DFT results

Compound & Space group & Case & Theory & Result & experiment \\
\hline
VZrBa2S6 & #164 & -0.75% biaxial strain in the (11-20) plane & CHGNet 0.3.0 (machine-learned potential) & V/N 24.8 Å³/atom & - \\
cobalt(II) oxide & #131 & - & PBEsol & near-Fermi-level density of states (DOS, window half-width ≈ 0.2 eV) 1.102 states/eV per atom; mean Fermi velocity ⟨vF⟩ 1.630 10⁵ m/s; spin polarization near the Fermi level -61.67 %; maximum atom-resolved spin moment 0.411 Bohr magnetons & CoO (NaCl type, Fm-3m): ordered moment = 3.8 μB (for Co, extrapolated to 0 K) \\
V4C3N & #221 & - & PBEsol & near-Fermi-level density of states (DOS, window half-width ≈ 0.2 eV) 0.588 states/eV per atom & - \\
MnCd3S4 & #25 & - & r2SCAN & net magnetic moment μ 0.00 μB/atom & - \\